Crystal  System  Method  Remark  Initial-state contribution to the Zn 1s binding energy shift from the average over Zn atoms in the defect-free film [eV]  Initial-state Zn 1s core-level shift (CLS) from the same atom's binding energy in the pristine structure [eV]
glassy InGaZnO4  Zn atom (bonded to 4 O; 2.20 Å from the defect) at an O vacancy (charge 0; the missing O was bonded to 3 In and 1 Zn; nearest metals In at 1.3 Å, In at 2.1 Å, Zn at 2.2 Å, In at 2.9 Å and Ga at 3.0 Å)  DFT-r2SCAN  not checked against measurements; a learned potential made the glass; with the core hole its sign may differ  0.38  0.40